First-principles data

orthorhombic Sb2Se3 (space group Pnma), W at the Sb position, substitutional on Wyckoff letter c (multiplicity 4), selenium coordination number 5, mean neighbour distance 2.84 Å
functional: r²SCAN+rVV10
remark: this charge state isn't settled
distance between W and its nearest neighbor Se in the -1 charge state: 2.56 angstrom
W off-site displacement, q = -1: 0.40 angstrom
distance between W and its nearest neighbor Se in the -2 charge state: 2.54 angstrom
W off-site displacement, q = -2: 0.27 angstrom